Computed values

DFT-r2SCAN run on ScTi₈O₆ (space group No. 10) finished: magnetic moment = 0.00 μ_B/atom
DFT-r2SCAN run on ScHfN₂ (space group No. 166) finished: magnetic moment = 0.00 μ_B/atom
DFT-r2SCAN run on Dy₂NiSn₆ (space group No. 225) (remark: 4f moments left out) finished: magnetic moment = 0.00 μ_B/atom
r2SCAN+rVV10 run on Sc₃ZrGaSi₂Te (space group No. 63) finished: magnetic moment = 0.00 μ_B/atom
DFT-r2SCAN run on Nb₂O₅ (space group No. 119) finished: magnetic moment = 0.00 μ_B/atom
DFT-r2SCAN run on Li₁₉Cd₁₀In₂Sn₈SbS₃₉ (space group No. 1) finished: magnetic moment = 0.00 μ_B/atom
r2SCAN+rVV10 run on PaTcTe₆SO₁₆(SO₄)₃ (space group No. 1) (remark: the magnetic order is undecided) finished: magnetic moment = 0.10 μ_B/atom
r2SCAN+rVV10 run on K₅TlBi₄S₁₀ (space group No. 166) finished: magnetic moment = 0.00 μ_B/atom
DFT-r2SCAN run on ScTi10Pt2B18 (space group Cmmm) finished: magnetic moment = 0.00 μ_B/atom
DFT-r2SCAN run on Sr₃GeN₃ (space group No. 148) finished: magnetic moment = 0.00 μ_B/atom
DFT-r2SCAN run on Al₈UW₁₁O₄₈ (space group No. 3) finished: magnetic moment = 0.00 μ_B/atom
DFT-r2SCAN run on Mn2GeO6 (space group Pbcn) finished: magnetic moment = 0.00 μ_B/atom
DFT-r2SCAN run on CdCO₃ (space group No. 63) finished: magnetic moment = 0.00 μ_B/atom
r2SCAN+rVV10 run on Ga5AlO9 (space group P-3) finished: magnetic moment = 0.00 μ_B/atom
r2SCAN+rVV10 run on CdPd2Te6 (space group Pbca) finished: magnetic moment = 0.00 μ_B/atom
DFT-r2SCAN run on Ti₄Nb₂V₂Re₄Hg₃ (space group No. 65) finished: magnetic moment = 0.00 μ_B/atom
DFT-r2SCAN run on Na₂Mg₅Al₄P₈ (space group No. 1) finished: magnetic moment = 0.00 μ_B/atom
DFT-r2SCAN run on Ca2Mg2As2Se (space group R-3m) finished: magnetic moment = 0.00 μ_B/atom
DFT-r2SCAN run on Ac2Pd6Si (space group R-3m) finished: magnetic moment = 0.00 μ_B/atom
r2SCAN+rVV10 run on AlB (space group No. 160) finished: magnetic moment = 0.00 μ_B/atom
r2SCAN+rVV10 run on Cs₄CdSb₄As₁₀ (space group No. 5) finished: magnetic moment = 0.00 μ_B/atom
r2SCAN+rVV10 run on BaRhIn (space group No. 14) finished: magnetic moment = 0.00 μ_B/atom
DFT-r2SCAN run on BaGe₄O₉ (space group No. 5) finished: magnetic moment = 0.00 μ_B/atom
r2SCAN+rVV10 run on InGaTeSe (space group No. 186) finished: magnetic moment = 0.00 μ_B/atom
DFT-r2SCAN run on La4Ni3Ir (space group Pm) finished: magnetic moment = 0.00 μ_B/atom
DFT-r2SCAN run on Pt2ZnAl2Si (space group P-4m2) finished: magnetic moment = 0.00 μ_B/atom
DFT-r2SCAN run on LiNi₇Mo₈O₃₂ (space group No. 6) finished: magnetic moment = 0.00 μ_B/atom
DFT-PBEsol run on BiAs3O6 (space group P4332) finished: magnetic moment = 0.00 μ_B/atom
DFT-r2SCAN run on Pd₃Pt₂Be₄ (space group No. 139) finished: magnetic moment = 0.00 μ_B/atom
DFT-r2SCAN run on Na₃CuMo₂O₈ (space group No. 12) finished: magnetic moment = 0.00 μ_B/atom
r2SCAN+rVV10 run on Sn₈TeS₇ (space group No. 146) finished: magnetic moment = 0.00 μ_B/atom
r2SCAN+U run on BaCo₂(AsO₄)₂ (space group No. 148) (remark: the magnetic order is undecided) finished: magnetic moment = 0.46 μ_B/atom